First-principles data

We ran PET-OMat-S (machine-learned potential) on MnReFe4Al6 (C2/m, no. 12) (remark: doubtful: the cell and its end members may not have kept one structure) and found that its energy of mixing from MnFe2Al3 and ReFe2Al3 in the Cmmm structure is -2.795 meV/atom.